{"compound": "O_Ti in C49-TiSi2(021) (Si termination, site depth 4.2 Å)", "system": "axes a < c < b, O relaxes off the site", "method": "rev-vdW-DF2", "remark": "this method missed its lab check on pure metals; the real surface would probably be partly covered by its own adatoms", "substitution energy (O taken from gaseous H2O minus H2, Ti returned to solid Ti) [eV]": 3.40, "segregation energy (from the like site 4.5 Å deep, negative if this site is favored) [eV]": 0.10}
{"compound": "bare Mo(110)", "system": "reaction [C5HF6O2]* + MoO2Cl2 → Cl* + [C5HF6O2]MoO2Cl* at a full inhibitor layer of hexafluoroacetylacetone (enol) (bound by Hhfac → C5HO2F6* + ½ H2; 2.6 per nm²), 1.54 nm² cell, gas at 10 Pa", "method": "transition-state theory on r2SCAN+rVV10", "remark": "not checked against measurements; no saddle was found; the product can fall back, so it assumes a further step that takes 1 s; the products lie above the transition state; with estimated vibrations", "log10 of the net rate per site in s⁻¹, ignoring competing reactions (250 °C)": -18.9, "log10 of the net rate per site in s⁻¹, ignoring competing reactions (400 °C)": -17.9, "log10 of the net rate per site in s⁻¹, ignoring competing reactions (550 °C)": -17.2}
{"compound": "4H-SiC", "space_group": "P63mc", "system": "B on Si's site next to a vacancy of Si, on the hexagonal site of Si and the hexagonal site of Si, net spin 3 μB at charge -2 and 2 μB at charge -3, in a metastable form at charge -3", "method": "HSE06 + one-dimensional multiphonon theory", "remark": "the spin is unsure; the pair isn't bound at some charges; from an extrapolated curve; such values missed their lab check badly, and real capture can be far faster", "direct multiphonon capture cross-section at 300 K (electron capture at charge -2) [cm²]": 1.6e-19, "direct multiphonon capture cross-section at 150 K (electron capture at charge -2) [cm²]": 1.5e-20, "direct multiphonon capture cross-section at 450 K (electron capture at charge -2) [cm²]": 4.8e-19, "direct multiphonon capture coefficient at 300 K (electron capture at charge -2) [cm³/s]": 3.2e-12, "activation energy of the capture cross-section near 300 K (electron capture at charge -2) [eV]": 0.08}
{"compound": "wurtzite AlN", "space_group": "P63mc", "system": "C on N's site next to a vacancy of N, charge +2, atom: C with 4 Al at 1.85 to 1.94 Å, part of the defect", "method": "HSE06 ΔSCF on r2SCAN geometries", "remark": "such values missed their lab check", "core-level C 1s binding-energy shift (relative to C on N's site at charge -1) [eV]": 1.97}
{"compound": "gaseous SbS⁺", "system": "singlet, cation of: antimony monosulfide", "method": "ωB97X-D3(BJ)", "Hirshfeld charge on the Sb atom [e]": 0.89, "Hirshfeld charge on the S atom [e]": 0.11}
{"compound": "Al(C2H5)Br(a) → AlBr(a) + C2H5(a) at the Al-terminated Al3Ti(110) surface", "method": "rev-vdW-DF2", "remark": "this method missed its lab check; the top lies below the separated reactants or products", "activation barrier from the adsorbed reactant [eV]": 0.42}
{"compound": "diamond cubic Si", "system": "vanadium at a substitutional site, charge -1, 2 unpaired electrons, no free-carrier scattering, 1e20 defects/cm³, 300 K, relaxation-time approximation", "method": "HSE06 (partly with r2SCAN force constants) + T-matrix and Boltzmann transport", "remark": "the same calculation in r2SCAN missed its lab check on dopants that give free carriers; leaves out scattering by the defect's spin or reorientation; from a small supercell, whose images affect the defect strongly", "phonon frequency (below which 50% of the heat is carried) [THz]": 1.5, "phonon mean free path (below which 50% of the heat is carried) [nm]": 1600}
{"compound": "Ruddlesden-Popper phase Sr3Zr2O7", "system": "(001) film at -2% biaxial strain, space group Cmc21, the ideal Ruddlesden-Popper cell's axes a ≤ b", "method": "DFT (PBEsol)", "remark": "not checked against measurements", "lattice constant a [Å]": 4.021, "lattice constant b [Å]": 4.021, "lattice constant c [Å]": 21.204, "volume per formula unit [Å³]": 171.41, "mean bond angle at the anions that join octahedra [degrees]": 154.8}
{"compound": "Al_5/α-Al2O3(0001) (clean surface)", "system": "lowest form found, unreacted with the surface", "method": "rev-vdW-DF2", "remark": "the same calculation in r2SCAN+rVV10 missed its lab check", "binding energy per atom against isolated adatoms (positive if bound) [eV]": 0.38, "energy to detach one atom as an isolated adatom [eV]": 0.68, "energy per atom relative to the bulk metal [eV]": 0.34, "binding energy per atom against free atoms (positive if bound) [eV]": 3.00, "energy to split into adsorbed clusters of 3 and 2 atoms [eV]": 1.35}
{"compound": "monoclinic ZrO2", "space_group": "P21/c", "system": "interstitial H next to interstitial O, in its lowest form at each charge", "method": "r2SCAN meta-GGA", "remark": "the pair may not be bound; not checked against measurements", "lowest principal value of the elastic dipole (positive if it expands the crystal) (charge -3, Fermi level at the valence band top) [eV]": 2.9, "middle principal value of the elastic dipole (positive if it expands the crystal) (charge -3, Fermi level at the valence band top) [eV]": 12.0, "highest principal value of the elastic dipole (positive if it expands the crystal) (charge -3, Fermi level at the valence band top) [eV]": 16.7}
{"compound": "gaseous ZrCl3(NH3)", "system": "name: amminetrichlorozirconium", "method": "ωB97M-V//ωB97X-D3(BJ)", "remark": "not checked against measurements", "adiabatic ionization energy [eV]": 6.27}
{"compound": "low-density non-crystalline InGaZnO4 (mass density 5.53 g/cm³)", "system": "In atom (bonded to 5 O and 1 H; to 6 O without the defect; 2.03 Å from the defect) at an O vacancy holding one H (charge +1; as H on metal; the missing O was bonded to 3 In and 1 Ga; nearest metals Ga at 1.9 Å, In at 2.3 Å, In at 2.4 Å, In at 2.5 Å and In at 3.0 Å)", "method": "HSE06 on r2SCAN geometries", "remark": "such values missed their lab check, which had only other elements; a learned potential made the glass", "quadrupole coupling C_Q of ¹¹⁵In [MHz]": 160}